DFT results

crystal & system & theory & remark & result \\
\hline
dissociation of adsorbed TiF into adsorbed Ti and adsorbed F on Si/Ti-terminated Ti5Si3(0001) & - & harmonic transition-state theory on rev-vdW-DF2 & this method missed its lab check on barriers & log₁₀ of the forward rate constant kf (s⁻¹) at 200 °C 5.1; log₁₀ of the forward rate constant kf (s⁻¹) at 300 °C 6.5; log₁₀ of the forward rate constant kf (s⁻¹) at 400 °C 7.4 \\
elementary step CNCNC* + * → CNC* + CN* on Ni(111) & - & harmonic transition-state theory on RPBE//rev-vdW-DF2 & - & log₁₀ of the forward rate constant kf (s⁻¹) at 200 °C 6.7; log₁₀ of the forward rate constant kf (s⁻¹) at 300 °C 7.9; log₁₀ of the forward rate constant kf (s⁻¹) at 400 °C 8.8; log10 of the backward rate constant in site⁻¹ s⁻¹ at 300 °C and unit coverages 6.7 \\
acac* + H2O* → Hacac* + OH* on Rh(211) & Hacac: acetylacetone (enol), acac: acetylacetonate & harmonic transition-state theory on optB88-vdW//rev-vdW-DF2 & the same calculation in rev-vdW-DF2 missed its lab check on barriers & log10 of the site-normalized forward rate constant in s⁻¹ at unit coverages, 200 °C 10.0; log10 of the site-normalized forward rate constant in s⁻¹ at unit coverages, 300 °C 10.3; log10 of the site-normalized forward rate constant in s⁻¹ at unit coverages, 400 °C 10.5; log10 of the backward rate constant in site⁻¹ s⁻¹ at 300 °C and unit coverages 10.3 \\
loss of one H atom from adsorbed NbH2 to the surface, forming NbH* and H*, on Si-terminated NbSi2(10-12) & - & harmonic transition-state theory on optB88-vdW//rev-vdW-DF2 & the same calculation in rev-vdW-DF2 missed its lab check on barriers; the surface itself rearranges & log₁₀ of the forward rate constant kf (s⁻¹) at 200 °C 8.5; log₁₀ of the forward rate constant kf (s⁻¹) at 300 °C 9.3; log₁₀ of the forward rate constant kf (s⁻¹) at 400 °C 9.9; log10 of the backward rate constant in site⁻¹ s⁻¹ at 300 °C and unit coverages 9.8 \\
Mo(H2O)(NH2)_ads → Mo(NH2)_ads + H2O_ads on Mo2N(001) (β phase, Mo/N surface termination) & - & harmonic transition-state theory on RPBE//rev-vdW-DF2 & the saddle is mainly another motion than the bond's breaking & log₁₀ of the forward rate constant kf (s⁻¹) at 200 °C 5.3; log₁₀ of the forward rate constant kf (s⁻¹) at 300 °C 6.7; log₁₀ of the forward rate constant kf (s⁻¹) at 400 °C 7.7; log10 of the backward rate constant in site⁻¹ s⁻¹ at 300 °C and unit coverages 9.6 \\
the reaction Ni(CH3NC(CH3)NCH2)(Me-amd)* → Ni(Me-amd)* + CH3NC(CH3)NCH2* on Al/Ni-terminated NiAl(110) & Me-amd: N,N'-dimethylacetamidinate & harmonic transition-state theory on r2SCAN+rVV10//rev-vdW-DF2 & the same calculation in rev-vdW-DF2 missed its lab check on barriers & log₁₀ of the forward rate constant kf (s⁻¹) at 200 °C 9.0; log₁₀ of the forward rate constant kf (s⁻¹) at 300 °C 9.8; log₁₀ of the forward rate constant kf (s⁻¹) at 400 °C 10.4; log10 of the backward rate constant in site⁻¹ s⁻¹ at 300 °C and unit coverages 8.5 \\
loss of one Cl atom from adsorbed CH3Cl to the surface, forming CH3* and Cl*, on Al-terminated RuAl(100) & - & harmonic transition-state theory on RPBE//rev-vdW-DF2 & - & log₁₀ of the forward rate constant kf (s⁻¹) at 200 °C 10.4; log₁₀ of the forward rate constant kf (s⁻¹) at 300 °C 10.9; log₁₀ of the forward rate constant kf (s⁻¹) at 400 °C 11.2; log10 of the backward rate constant in site⁻¹ s⁻¹ at 300 °C and unit coverages -10.1; common logarithm of the reaction probability per molecule striking the surface from the gas at 300 °C -4.4 \\
loss of one H atom from adsorbed CoH(PF3)4 to the surface, forming Co(PF3)4* and H*, on Si-terminated CoSi2(111) & - & harmonic transition-state theory on RPBE//rev-vdW-DF2 & the reactant is unbound in this method, so this means little & log₁₀ of the forward rate constant kf (s⁻¹) at 200 °C 0.3; log₁₀ of the forward rate constant kf (s⁻¹) at 300 °C 2.6; log₁₀ of the forward rate constant kf (s⁻¹) at 400 °C 4.3 \\
CH3CH(CH3)CH3* → CH3C(CH3)CH3* + H* on Ru(10-11) & - & harmonic transition-state theory on RPBE//rev-vdW-DF2 & the reactant is unbound in this method, so this means little & log₁₀ of the forward rate constant kf (s⁻¹) at 200 °C 2.5; log₁₀ of the forward rate constant kf (s⁻¹) at 300 °C 4.2; log₁₀ of the forward rate constant kf (s⁻¹) at 400 °C 5.4 \\
cleavage of fluorine from surface-bound CCCC(CF2)O, with CCCC(CF)O and F both staying adsorbed, on θ-CuAl2(001) terminated by aluminum & - & harmonic transition-state theory on RPBE//rev-vdW-DF2 & - & log₁₀ of the forward rate constant kf (s⁻¹) at 200 °C 7.3; log₁₀ of the forward rate constant kf (s⁻¹) at 300 °C 8.3; log₁₀ of the forward rate constant kf (s⁻¹) at 400 °C 9.0 \\
the reaction Si(CH3)3* → Si(CH3)2* + CH3* on Ir(111) & - & harmonic transition-state theory on r2SCAN+rVV10//rev-vdW-DF2 & the same calculation in rev-vdW-DF2 missed its lab check on barriers & log₁₀ of the forward rate constant kf (s⁻¹) at 200 °C 10.6; log₁₀ of the forward rate constant kf (s⁻¹) at 300 °C 10.9; log₁₀ of the forward rate constant kf (s⁻¹) at 400 °C 11.2; log10 of the backward rate constant in site⁻¹ s⁻¹ at 300 °C and unit coverages 4.9 \\
reaction Ru(OH)* → Ru* + OH* on Ru/Si-terminated CsCl-type RuSi(110) & - & harmonic transition-state theory on r2SCAN+rVV10//rev-vdW-DF2 & the same calculation in rev-vdW-DF2 missed its lab check on barriers; the surface itself rearranges & log₁₀ of the forward rate constant kf (s⁻¹) at 200 °C 5.6; log₁₀ of the forward rate constant kf (s⁻¹) at 300 °C 6.8; log₁₀ of the forward rate constant kf (s⁻¹) at 400 °C 7.6; log10 of the backward rate constant in site⁻¹ s⁻¹ at 300 °C and unit coverages 9.1 \\
Rh(PF3)2* → Rh(PF3)* + PF3* on Al/Rh-terminated RhAl(110) & - & harmonic transition-state theory on r2SCAN+rVV10//rev-vdW-DF2 & the same calculation in rev-vdW-DF2 missed its lab check on barriers; an earlier saddle may be higher & log₁₀ of the forward rate constant kf (s⁻¹) at 200 °C 6.3; log₁₀ of the forward rate constant kf (s⁻¹) at 300 °C 7.3; log₁₀ of the forward rate constant kf (s⁻¹) at 400 °C 8.1; log10 of the backward rate constant in site⁻¹ s⁻¹ at 300 °C and unit coverages 7.0 \\
the reaction CO* → C* + O* on Al-terminated Al3Ta(110) & - & harmonic transition-state theory on optB88-vdW//rev-vdW-DF2 & the same calculation in rev-vdW-DF2 missed its lab check on barriers & log₁₀ of the forward rate constant kf (s⁻¹) at 200 °C 5.3; log₁₀ of the forward rate constant kf (s⁻¹) at 300 °C 6.5; log₁₀ of the forward rate constant kf (s⁻¹) at 400 °C 7.3; log10 of the backward rate constant in site⁻¹ s⁻¹ at 300 °C and unit coverages -0.9; common logarithm of the reaction probability per molecule striking the surface from the gas at 300 °C -1.9 \\
the reaction CHCHC(CHC)CHCH* → CHCHC(CHC)CHC* + H* on Co(0001) & - & harmonic transition-state theory on optB88-vdW//rev-vdW-DF2 & the same calculation in rev-vdW-DF2 missed its lab check on barriers & log₁₀ of the forward rate constant kf (s⁻¹) at 200 °C 8.7; log₁₀ of the forward rate constant kf (s⁻¹) at 300 °C 9.5; log₁₀ of the forward rate constant kf (s⁻¹) at 400 °C 10.1; log10 of the backward rate constant in site⁻¹ s⁻¹ at 300 °C and unit coverages 8.9 \\
CHOH* dissociation to COH* + H* on Si-terminated IrSi(011) (cell axes ordered b < a < c) & - & harmonic transition-state theory on rev-vdW-DF2 & this method missed its lab check on barriers & log₁₀ of the forward rate constant kf (s⁻¹) at 200 °C 1.9; log₁₀ of the forward rate constant kf (s⁻¹) at 300 °C 3.9; log₁₀ of the forward rate constant kf (s⁻¹) at 400 °C 5.3; log10 of the backward rate constant in site⁻¹ s⁻¹ at 300 °C and unit coverages 4.8 \\
elementary step *CH + *O → *C + *OH over Mo(321) & - & harmonic transition-state theory on rev-vdW-DF2 & this method missed its lab check on barriers & log10 of the site-normalized forward rate constant in s⁻¹ at unit coverages, 200 °C 0.3; log10 of the site-normalized forward rate constant in s⁻¹ at unit coverages, 300 °C 2.5; log10 of the site-normalized forward rate constant in s⁻¹ at unit coverages, 400 °C 4.1; log10 of the backward rate constant in site⁻¹ s⁻¹ at 300 °C and unit coverages 7.9 \\
the reaction AlHI2* → AlI2* + H* on Al-terminated γ-TiAl(110) & - & harmonic transition-state theory on r2SCAN+rVV10//rev-vdW-DF2 & the same calculation in rev-vdW-DF2 missed its lab check on barriers; the slab's lower magnetic state isn't used & log₁₀ of the forward rate constant kf (s⁻¹) at 200 °C 11.5; log₁₀ of the forward rate constant kf (s⁻¹) at 300 °C 11.8; log₁₀ of the forward rate constant kf (s⁻¹) at 400 °C 12.0; log10 of the backward rate constant in site⁻¹ s⁻¹ at 300 °C and unit coverages 7.3; common logarithm of the reaction probability per molecule striking the surface from the gas at 300 °C 0.0 \\
the reaction SiBr3Cl* → SiBr3* + Cl* on Si-terminated C49-TiSi2(021) (axes a < c < b) & - & harmonic transition-state theory on RPBE//rev-vdW-DF2 & the reactant is unbound in this method, so this means little & log₁₀ of the forward rate constant kf (s⁻¹) at 200 °C 3.2; log₁₀ of the forward rate constant kf (s⁻¹) at 300 °C 4.9; log₁₀ of the forward rate constant kf (s⁻¹) at 400 °C 6.0 \\
MoH* dissociation to Mo* and H* on the Si-terminated (112) surface of tetragonal MoSi2 & - & harmonic transition-state theory on r2SCAN+rVV10//rev-vdW-DF2 & the same calculation in rev-vdW-DF2 missed its lab check on barriers; the barrier may be too low, as DFT didn't follow the whole path & log₁₀ of the forward rate constant kf (s⁻¹) at 200 °C 5.0; log₁₀ of the forward rate constant kf (s⁻¹) at 300 °C 6.4; log₁₀ of the forward rate constant kf (s⁻¹) at 400 °C 7.5; log10 of the backward rate constant in site⁻¹ s⁻¹ at 300 °C and unit coverages 6.0 \\
the reaction TaNF2* → TaF2* + N* on N-terminated ε-TaN(10-11) & - & harmonic transition-state theory on r2SCAN+rVV10//rev-vdW-DF2 & the same calculation in rev-vdW-DF2 missed its lab check on barriers; the saddle has no imaginary mode on a rigid slab & log₁₀ of the forward rate constant kf (s⁻¹) at 200 °C -3.0; log₁₀ of the forward rate constant kf (s⁻¹) at 300 °C -0.2; log₁₀ of the forward rate constant kf (s⁻¹) at 400 °C 1.8; log10 of the backward rate constant in site⁻¹ s⁻¹ at 300 °C and unit coverages 8.3 \\
AlH3Cl* dissociation to AlH2Cl* + H* on the Al3Sc(111) surface exposing both Al and Sc & - & harmonic transition-state theory on optB88-vdW//rev-vdW-DF2 & the same calculation in rev-vdW-DF2 missed its lab check on barriers; the saddle has no imaginary mode on a rigid slab; the saddle is mainly another motion than the bond's breaking & log₁₀ of the forward rate constant kf (s⁻¹) at 200 °C 11.2; log₁₀ of the forward rate constant kf (s⁻¹) at 300 °C 11.3; log₁₀ of the forward rate constant kf (s⁻¹) at 400 °C 11.3; log10 of the backward rate constant in site⁻¹ s⁻¹ at 300 °C and unit coverages 8.2 \\
the reaction cyclo[C(O)CCHCHCHCHCHCH]* + O* → cyclo[C(O)CCCHCHCHCHCH]* + OH* on Cu(111) & - & harmonic transition-state theory on r2SCAN+rVV10//rev-vdW-DF2 & the same calculation in rev-vdW-DF2 missed its lab check on barriers & log10 of the site-normalized forward rate constant in s⁻¹ at unit coverages, 200 °C 0.7; log10 of the site-normalized forward rate constant in s⁻¹ at unit coverages, 300 °C 3.0; log10 of the site-normalized forward rate constant in s⁻¹ at unit coverages, 400 °C 4.7; log10 of the backward rate constant in site⁻¹ s⁻¹ at 300 °C and unit coverages 2.4 \\
hydrogen loss from adsorbed CH3OH (CH3OH* → CH3O* + H*) on the Ni/Si-terminated NiSi(010) slab with bulk axes b < a < c & - & harmonic transition-state theory on r2SCAN+rVV10//rev-vdW-DF2 & the same calculation in rev-vdW-DF2 missed its lab check on barriers & log₁₀ of the forward rate constant kf (s⁻¹) at 200 °C 12.8; log₁₀ of the forward rate constant kf (s⁻¹) at 300 °C 12.8; log₁₀ of the forward rate constant kf (s⁻¹) at 400 °C 12.8; log10 of the backward rate constant in site⁻¹ s⁻¹ at 300 °C and unit coverages 2.5; common logarithm of the reaction probability per molecule striking the surface from the gas at 300 °C 0.0 \\